At the PET-OMat-S (machine-learned potential) level, MgCd3Zn2Te6 (Cm) shows a Debye temperature ΘD from the average sound velocity of 177.5 K. According to OFR2, Ba2NiO4 (I4/mmm) has a DOS near EF (about ±0.4 eV) of 1.069 states/eV per atom.